β-Si3N4(0001) with 6.0 NH2 and 6.0 NH per nm², surface N atom (bonded to 2 H and Si, and to Nb of the adsorbate; donating an H bond to N; 0.1 Å above the adsorbate-free surface's top heavy atom) beside intact adsorbed NbCl5, coverage 0.67 per nm² by r2SCAN+rVV10 -> d_min(N–H) 1.02 Å, longest N-H bond distance 1.03 Å, internuclear distance of the nitrogen-silicon bond 1.81 Å, N–Nb bond length to the adsorbate 2.34 Å, H-to-acceptor separation in the H bond donated to nitrogen 2.03 Å
(0001) face of AlN with three quarters of its outermost aluminum atoms bound to NH2 and the remainder to NH3, surface N atom (bonded to 2 H and Al, and to Al of the adsorbate; donating 2 H bonds to N; 0.1 Å above the adsorbate-free surface's top heavy atom) beside intact adsorbed AlMe2(OiPr), at a coverage of 1.00/nm² by r2SCAN+rVV10 (remark: the slab has an unscreened polarization field) -> d_min(N–H) 1.03 Å, longest N-H bond distance 1.05 Å, internuclear distance of the nitrogen-aluminum bond 1.95 Å, N–Al bond length to the adsorbate 2.00 Å, minimum hydrogen–acceptor distance in hydrogen bonds donated to nitrogen 1.86 Å
non-crystalline SiO2 carrying 4.1 OH per nm² of surface, N atom (in C4H12N, which has no bond to the surface; bonded to 3 H and C; donating 2 H bonds to O) of reacted tBuNH2 (turned into C4H12N (with H from the slab, with no bond to the surface)), at a coverage of 0.69/nm² by r2SCAN+rVV10 (remark: one small patch, and a learned potential made the glass; the surface is metastable, as it has a lower form; other products may be lower) -> d_min(N–H) 1.02 Å, longest N-H bond distance 1.09 Å, internuclear distance of the nitrogen-carbon bond 1.52 Å, minimum hydrogen–acceptor distance in hydrogen bonds donated to oxygen 1.51 Å, vertical position with respect to the top non-H surface atom prior to adsorption 0.5 Å